DFT results

reaction Rh(acac)(cod)* → Rh(CH3C(O)CHC(CH2)O)(cod)* + H* on Rh(111) precovered with 11.4 Al per nm², 1.57 nm² cell, acac: acetylacetonate, cod: 1,5-cyclooctadiene / harmonic transition-state theory on rev-vdW-DF2 (remark: this method missed its lab check on clean surfaces' barriers; a bond is so stretched that an adsorbate may be little more than its pieces; the layer has a lower arrangement that the search missed; the surface itself rearranges; the search may have missed a lower arrangement of the layer; may be too fast, as any rise to the separated fragments isn't counted) / log10(k1/s⁻¹), forward step, T = 200 °C: -1.6 / log10(k1/s⁻¹), forward step, T = 300 °C: 0.9 / log10(k1/s⁻¹), forward step, T = 400 °C: 2.7